Formula	Case	Theory	Remark	net Cu GPC at 100 °C [atoms/nm²]	net Cu GPC at 400 °C [atoms/nm²]
thermal ALD of Cu on Cu(111) from Cu(hfac)2, then HI, then H2	doses: 10 Pa for 2 s then 100 Pa for 10 s then 100 Pa for 10 s, with 5 s purges, hfac: hexafluoroacetylacetonate	a mean-field microkinetic model on rev-vdW-DF2 (worse than guessing on published processes)	this model missed its lab check; the precursor already loosens a ligand as it lands; the model has no sink for the precursor's carbon, so any that stays limits growth; by-products leave only because the model's crowding weakens their binding; self-limited growth	1.1	1.3